Computed values

otherwise H-covered Si(001)-2×1, band of the Si-Si stretch of SiH2 bonded to two Si (mixed with the Si-Si stretch of SiH3 bonded to Si; motion of the slab's own bonds; one mode per cell) at the reacting site after the step Si2H6(g) → Si2H5* + H* (at the two atoms of one dimer (bare Si and bare Si)), 2.4 nm² cell / r2SCAN+rVV10 (remark: not checked against measurements; this method's intensities are noisy on Si and Ge, and weak ones by twofold or more; the product may have lower forms) / infrared intensity (per cell, field normal to the surface) 0.2 km/mol
a-SiO2 surface at a coverage of 4.1 OH/nm², band of the bend of OH bonded to Si (mixed with the Si-O stretch of OH bonded to Si; motion of the slab's own bonds; one mode per cell) at the reacting site before the step O-H* + SiMe3(OEt) → O-SiMe3* + EtOH, cell area 1.5 nm² / DFT (PBEsol) (remark: not checked against measurements; one small patch, and a learned potential made the glass; less sure, as it couples to atoms that were held; rough, from few k-points) / infrared intensity (per cell, summed over both in-plane directions) 360 km/mol